Simulation summary

- Bi0.5Sb1.5S3 (No. 62), random mixed crystal: r2SCAN+rVV10 mean first-shell distance R for Bi–S pairs 2.75 angstrom, mean first-shell distance R for Sb–S pairs 2.65 angstrom